Calculated properties

At the r2SCAN level, an O atom (bonded to 2 In, 1 Ga and 1 Zn; 3.57 Å from the defect) at interstitial H (charge +1; as a hydroxyl; nearest metals Zn at 2.4 Å, In at 2.5 Å, Ga at 2.5 Å, Ga at 2.5 Å and Zn at 2.6 Å) in amorphous In-Ga-Zn-O (In:Ga:Zn = 2:1:2) (remark: such values missed their lab check; a learned potential made the glass; the sign means little, as η is near 1) shows an oxygen-17 quadrupolar coupling C_Q of -2.26 MHz and an EFG asymmetry parameter η of 0.92.
According to HSE06 on r2SCAN geometries, an O atom (bonded to 2 In and 1 Ga at 1.83 to 2.13 Å) in amorphous In-Ga-Zn oxide (In:Ga:Zn = 2:2:1) (defect-free, quenched sample 4) (remark: such values missed their lab check; a learned potential made the glass) has an oxygen-17 quadrupolar coupling C_Q of 6.09 MHz.
According to r2SCAN, an O atom (bonded to 1 Ga and 3 Zn; 3.30 Å from the defect) at an O vacancy (charge 0; the missing O was bonded to 2 Ga and 1 Zn; nearest metals Ga at 1.4 Å, Zn at 1.4 Å, Ga at 2.1 Å, Zn at 3.5 Å and Zn at 3.6 Å) in amorphous InGaZnO4 generated with a cooling rate of 3 K/ps (remark: such values missed their lab check; a learned potential made the glass) has an oxygen-17 quadrupolar coupling C_Q of -2.65 MHz and an EFG asymmetry parameter η of 0.53.
According to LAK on r2SCAN geometries, an O atom (bonded to 1 In and 2 Ga; 3.82 Å from the defect) at interstitial H (charge +1; as a hydroxyl; nearest metals Ga at 2.4 Å, Ga at 2.4 Å, Ga at 2.7 Å, Ga at 2.8 Å and Ga at 3.0 Å) in amorphous In-Ga oxide (In:Ga = 1:2) (remark: such values missed their lab check; a learned potential made the glass; includes a lasting rearrangement of the glass; the sign means little, as η is near 1) has an oxygen-17 quadrupolar coupling C_Q of -4.40 MHz.
According to r2SCAN, an O atom (bonded to 2 In and 1 Ga; 3.00 Å from the defect) at an O vacancy holding one H (charge -1; as H on metal; the missing O was bonded to 2 In and 2 Ga; nearest metals Ga at 1.8 Å, Ga at 2.2 Å, In at 2.3 Å, In at 2.3 Å and Ga at 3.4 Å) in amorphous In-Ga-Zn oxide (In:Ga:Zn = 4:1:1) (remark: such values missed their lab check; a learned potential made the glass; the structure isn't a minimum in HSE06; it may ionize in a larger cell; metals trap two of the electrons, and in HSE06 such forms are almost never as stable as charge +1) has an oxygen-17 quadrupolar coupling C_Q of 4.02 MHz and an EFG asymmetry parameter η of 0.16.
At the LAK on r2SCAN geometries level, an O atom (bonded to 3 Ga; to 4 Ga without the defect; 2.87 Å from the defect) at an O vacancy holding one H (charge -1; as H on metal; the missing O was bonded to 3 Ga; nearest metals Ga at 1.3 Å, Ga at 1.6 Å, Ga at 2.6 Å, Ga at 3.5 Å and Ga at 3.5 Å) in a-Ga2O3 (remark: such values missed their lab check; a learned potential made the glass; metals trap two of the electrons, and in HSE06 such forms are almost never as stable as charge +1) shows an oxygen-17 quadrupolar coupling C_Q of 4.58 MHz.
At the LAK on r2SCAN geometries level, an O atom (bonded to 4 In; 1.68 Å from the defect) at interstitial H (charge -1; as a hydroxyl; nearest metals In at 2.7 Å, In at 2.7 Å, In at 2.7 Å, In at 2.8 Å and In at 2.9 Å) in In-Ga-O in the amorphous phase (In:Ga at. ratio 3:1) (remark: such values missed their lab check; a learned potential made the glass; it may ionize in a larger cell; metals trap two of the electrons, and in HSE06 such forms are almost never as stable as charge +1) shows an oxygen-17 quadrupolar coupling C_Q of 2.65 MHz.
At the r2SCAN level, an O atom (bonded to 2 In and 2 Zn; 3.34 Å from the defect) at interstitial H (charge +1; as a hydroxyl; nearest metals Zn at 2.6 Å, In at 2.6 Å, In at 2.8 Å, Zn at 2.8 Å and Ga at 3.0 Å) in amorphous In-Ga-Zn-O (In:Ga:Zn = 1:1:2) (remark: such values missed their lab check; a learned potential made the glass; the sign means little, as η is near 1) shows an oxygen-17 quadrupolar coupling C_Q of -3.68 MHz and an EFG asymmetry parameter η of 0.96.
At the LAK on r2SCAN geometries level, an O atom (bonded to 2 In and 1 Ga; 2.34 Å from the defect) at interstitial H (charge -1; as H on metal; nearest metals In at 1.8 Å, Ga at 2.1 Å, In at 2.3 Å, Ga at 3.3 Å and In at 3.4 Å) in amorphous In-Ga oxide (In:Ga = 1:1) (remark: such values missed their lab check; a learned potential made the glass; usually not the lowest form at this charge) shows an oxygen-17 quadrupolar coupling C_Q of 5.13 MHz.
At the r2SCAN with semicore states level, an O atom (bonded to 2 In and 2 Zn at 1.96 to 2.52 Å) in In-Zn-O in the amorphous phase (In:Zn at. ratio 2:1) (defect-free, melt-quenched sample 2) (remark: such values missed their lab check; a learned potential made the glass) shows an oxygen-17 quadrupolar coupling C_Q of 2.69 MHz.
At the LAK on r2SCAN geometries level, an O atom (neighbours Ga at 1.88 Å (which has 4 O), Zn at 1.98 Å (4 O), Zn at 2.01 Å (5 O); 2.98 Å from the defect) at an O vacancy holding one H (charge +1; as H on metal; the missing O was bonded to 2 Ga and 1 Zn; nearest metals Ga at 1.7 Å, Zn at 1.8 Å, Ga at 3.0 Å, Zn at 3.5 Å and Zn at 3.5 Å) in Ga-Zn-O in the amorphous phase (Ga:Zn at. ratio 1:5) (remark: such values missed their lab check; a learned potential made the glass; includes a lasting rearrangement of the glass) shows an oxygen-17 quadrupolar coupling C_Q of 5.11 MHz and an EFG asymmetry parameter η of 0.29.
According to LAK on r2SCAN geometries, an O atom (neighbours In at 2.09 Å (which has 5 O), In at 2.16 Å (6 O), In at 2.19 Å (6 O); 3.59 Å from the defect) at an O vacancy (charge +2; the missing O was bonded to 2 In and 1 Ga; nearest metals Ga at 2.4 Å, In at 2.6 Å, Ga at 3.2 Å, In at 3.3 Å and Zn at 3.4 Å) in amorphous In-Ga-Zn-O (In:Ga:Zn = 3:1:2) (remark: such values missed their lab check; a learned potential made the glass) has an oxygen-17 quadrupolar coupling C_Q of 5.03 MHz and an EFG asymmetry parameter η of 0.33.
According to HSE06 on r2SCAN geometries, an O atom (bonded to 3 In and 1 Zn; to 3 In without the defect; 2.71 Å from the defect) at interstitial H (charge -1; as H on metal; nearest metals In at 1.9 Å, In at 2.0 Å, In at 2.7 Å, In at 2.9 Å and In at 3.4 Å) in In-Zn-O in the amorphous phase (In:Zn at. ratio 5:1) (remark: such values missed their lab check; a learned potential made the glass; usually not the lowest form at this charge; includes a lasting rearrangement of the glass) has an oxygen-17 quadrupolar coupling C_Q of 3.58 MHz.
According to LAK on r2SCAN geometries, an O atom (bonded to 2 In and 2 Zn; to 3 In and 1 Zn without the defect; 2.19 Å from the defect) at an O vacancy (charge +2; the missing O was bonded to 1 In, 1 Ga and 1 Zn; nearest metals Zn at 2.2 Å, In at 2.2 Å, Ga at 2.3 Å, Zn at 3.3 Å and In at 3.4 Å) in amorphous In-Ga-Zn-O (In:Ga:Zn = 4:2:3) (remark: such values missed their lab check; a learned potential made the glass) has an oxygen-17 quadrupolar coupling C_Q of -3.16 MHz.
At the r2SCAN level, an O atom (bonded to 3 In; 2.98 Å from the defect) at an O vacancy (charge +2; the missing O was bonded to 1 In and 2 Ga; nearest metals Ga at 2.1 Å, In at 2.4 Å, Ga at 2.6 Å, In at 3.3 Å and In at 3.3 Å) in In-Ga-O in the amorphous phase (In:Ga at. ratio 2:1) (remark: such values missed their lab check; a learned potential made the glass; the sign means little, as η is near 1) shows an oxygen-17 quadrupolar coupling C_Q of 4.57 MHz and an EFG asymmetry parameter η of 0.91.
At the HSE06 on r2SCAN geometries level, an O atom (bonded to 1 In and 2 Ga at 1.88 to 2.11 Å) in amorphous In-Ga-Zn-O (In:Ga:Zn = 3:2:1) (defect-free, melt-quenched sample 2) (remark: such values missed their lab check; a learned potential made the glass) shows an oxygen-17 quadrupolar coupling C_Q of 4.67 MHz.
At the HSE06 on r2SCAN geometries level, an O atom (bonded to 2 In and 1 Zn; 3.66 Å from the defect) at an O vacancy (charge +2; the missing O was bonded to 3 In and 1 Zn; nearest metals Zn at 2.1 Å, In at 2.2 Å, In at 2.3 Å, In at 2.3 Å and Ga at 3.4 Å) in amorphous In-Ga-Zn-O (In:Ga:Zn = 10:1:1) (remark: such values missed their lab check; a learned potential made the glass) shows an oxygen-17 quadrupolar coupling C_Q of 5.25 MHz.
At the HSE06 on r2SCAN geometries level, an O atom (bonded to 1 Ga and 3 Zn; 3.66 Å from the defect) at interstitial H (charge +1; as a hydroxyl; nearest metals Ga at 2.5 Å, Zn at 2.6 Å, Ga at 2.8 Å, Ga at 3.4 Å and Zn at 3.5 Å) in Ga-Zn-O in the amorphous phase (Ga:Zn at. ratio 5:1) (remark: such values missed their lab check; a learned potential made the glass; includes a lasting rearrangement of the glass) shows an oxygen-17 quadrupolar coupling C_Q of 3.91 MHz.
At the HSE06 on r2SCAN geometries level, an O atom (bonded to 2 Ga and 1 Zn at 1.85 to 2.06 Å) in amorphous In-Ga-Zn oxide (In:Ga:Zn = 1:3:2) (defect-free, quenched sample 4) (remark: such values missed their lab check; a learned potential made the glass) shows an oxygen-17 quadrupolar coupling C_Q of -4.57 MHz.
At the r2SCAN level, an O atom (bonded to 3 In and 1 Ga; 3.67 Å from the defect) at interstitial H (charge +1; as a hydroxyl; nearest metals Ga at 2.3 Å, Ga at 2.4 Å, Ga at 2.5 Å, In at 3.1 Å and In at 3.2 Å) in amorphous In-Ga oxide (In:Ga = 1:5) (remark: such values missed their lab check; a learned potential made the glass) shows an oxygen-17 quadrupolar coupling C_Q of 2.32 MHz and an EFG asymmetry parameter η of 0.37.
At the r2SCAN level, an O atom (bonded to 2 Ga and 2 Zn; 3.24 Å from the defect) at an O vacancy holding one H (charge -1; as H on metal; the missing O was bonded to 2 Ga and 1 Zn; nearest metals Ga at 1.9 Å, Zn at 1.9 Å, Ga at 2.4 Å, Zn at 3.2 Å and Ga at 3.3 Å) in Ga-Zn-O in the amorphous phase (Ga:Zn at. ratio 1:1) (remark: such values missed their lab check; a learned potential made the glass; metals trap two of the electrons, and in HSE06 such forms are almost never as stable as charge +1) shows an oxygen-17 quadrupolar coupling C_Q of 2.39 MHz and an EFG asymmetry parameter η of 0.61.
According to LAK on r2SCAN geometries, an O atom (of a hydroxyl; neighbours In at 2.13 Å (which has 5 O), In at 2.13 Å (6 O), In at 2.53 Å (3 O); H at 1.005 Å; 1.0 Å from the defect) at interstitial H (charge -1; as a hydroxyl; nearest metals In at 2.6 Å, In at 2.6 Å, Ga at 2.6 Å, In at 3.0 Å and In at 3.1 Å) in amorphous In-Ga-Zn-O (In:Ga:Zn = 2:1:1) (remark: such values missed their lab check; a learned potential made the glass; it may ionize in a larger cell; metals trap two of the electrons, and in HSE06 such forms are almost never as stable as charge +1; includes a lasting rearrangement of the glass) has an oxygen-17 quadrupolar coupling C_Q of -4.23 MHz and an EFG asymmetry parameter η of 0.40.